Calculated properties

Calculations on cubic In<sub>3</sub>Zr (Pm-3m) with DFT-r2SCAN yield a zirconium electric field gradient (V<sub>zz</sub>) of 0.00 ×10²¹ V/m², an indium electric field gradient (V<sub>zz</sub>) of 11.8 ×10²¹ V/m², an In-site field-gradient asymmetry parameter of 0.00, a magnitude of the In quadrupole coupling constant of 220 MHz and a highest-frequency In NQR line of 36.7 MHz.

Calculations on rhombohedral SnHf<sub>2</sub>P (R3m) with DFT-r2SCAN yield a distance between the nearest hafnium and phosphorus atoms of 2.53 Å and a distance between the nearest hafnium and tin atoms of 3.01 Å.

With DFT-r2SCAN, we obtain for cubic AuAgSc<sub>2</sub> (Fm-3m) a N(E<sub>F</sub>) of 0.61 per eV per atom.

With DFT-r2SCAN, we obtain for Hf3CuO (Cmcm) (remark: metallic, and in good metals electrons carry most of the heat) a ratio of bulk to shear moduli (K/G) of 2.05, a longitudinal elastic wave velocity (v<sub>l</sub>) of 4.65 km s⁻¹, a shear-wave speed c<sub>s</sub> of 2.53 km s⁻¹, an average sound velocity of 2.82 km s⁻¹, a Debye temperature θ<sub>D</sub> of 335 K and a minimum lattice thermal conductivity of 0.86 W/m-K.